Computed values

When ZrTa3O6 (R-3, No. 148) is calculated with GGA-PBEsol (remark: doubtful), the static relative permittivity is 14.7.